Simulation summary

Formula	Symmetry	Case	Method	Static permittivity	measured
Cd<sub>2</sub>Mg<sub>2</sub>S<sub>3</sub>Se	#160	-	GGA-PBEsol	8.2	-
LuLi2GaS4	I-4	-	r²SCAN	7.0	-
CaZnOS	P63mc	-	r²SCAN	10.3	-
SSe<sub>2</sub>TeZn<sub>4</sub>	#121	-3% [001] uniaxial strain, lateral dimensions fixed	GGA-PBEsol	10.2	-
BCl<sub>2</sub>KO<sub>3</sub>Zn<sub>2</sub>	#155	-	GGA-PBEsol	5.4	-
Ge<sub>2</sub>O<sub>9</sub>Si<sub>2</sub>Sn	#5	-	GGA-PBEsol	18.2	-
Ag2ZnSiS4	Pc	-	GGA-PBEsol	9.2	-
hexagonal GaP	-	(10-10) biaxial strain, ε<sub>∥</sub> = +1.5%, ε<sub>⊥</sub> = 0	r²SCAN	11.5	unstrained GaP (F-43m): static permittivity 10.7 (table mostly at 300 K)